- layered hexagonal (held flat) ZnO with Na on 4.17% of the cation sites and In on 4.17% of the cation sites, stress-free, one quasi-random Zn44Na2In2O48 cell: r2SCAN+rVV10 unit-cell volume per cation site 22.84 Å3, ratio of lattice constants c/a 1.294
- clean (0001) surface of ruthenium, surface Ru atom (bonded to 9 Ru, and to W of the adsorbate; 0.1 Å above the adsorbate-free surface's top heavy atom) beside reacted WCl6 (split into Cl4W (on Ru) and 2 × Cl (on Ru)), surface coverage 0.99 nm⁻²: PBEsol ΔSCF on r2SCAN+rVV10 geometries (remark: its lab check passed, but had no case like this; other products may be lower) Ru 3d5/2 binding energy (referenced to the Fermi level, calibrated to one measured line) 279.88 eV, Ru 3d5/2 relative binding energy (substrate line set to zero) -0.11 eV
- amorphous gallium zinc oxide with an atomic Ga:Zn ratio of 1:5, Zn atom (bonded to 4 O; 3.40 Å from the defect) at interstitial H (charge -1; as H on metal; nearest metals Zn at 1.6 Å, Zn at 1.8 Å, Zn at 3.0 Å, Zn at 3.0 Å and Zn at 3.2 Å): LAK on r2SCAN geometries (remark: such values missed their lab check; a learned potential made the glass; usually not the lowest form at this charge; the sign means little, as η is near 1) ⁶⁷Zn quadrupolar coupling constant C_Q -24.9 MHz
- gaseous GaCl(OEt), name: chloro(ethoxo)gallium: G0W0@ωB97X-D3(BJ)//ωB97X-D3(BJ) (remark: not checked against measurements) E<sub>B</sub> of occupied level 19 (numbered from the HOMO, degenerate levels grouped) 27.0 eV, E<sub>B</sub> of occupied level 20 (numbered from the HOMO, degenerate levels grouped) 27.0 eV, E<sub>B</sub> of occupied level 21 (numbered from the HOMO, degenerate levels grouped) 30.7 eV